We ran AMSET without the carriers' screening of phonons (r²SCAN's bands fitted to HSE06's, with spin-orbit coupling) on MgGa2SnN4 (Pc) (temperature: 900, bands: hse06, carriers: electrons, doping: 19) and found that its mobility of electrons at 900 K by AMSET is 73 cm²/(V s), its mobility of electrons at 900 K by AMSET along the second-best axis is 73 cm²/(V s), its share of polar phonons in the pure crystal's scattering of electrons at 900 K is 94 %, its rate at which polar phonons scatter electrons in the pure crystal at 900 K is 101.2 per ps, its mobility with 10¹⁹ electrons per cm³ at 900 K by AMSET is 54 cm²/(V s) and its conductivity with 10¹⁹ electrons per cm³ at 900 K by AMSET is 86 S/cm. We ran r²SCAN+rVV10 on Tl$_{2}$MnCl$_{4}$ (thallium manganese chloride) (I4/mmm, #139) and found that its energy of formation is -1.42 eV per atom.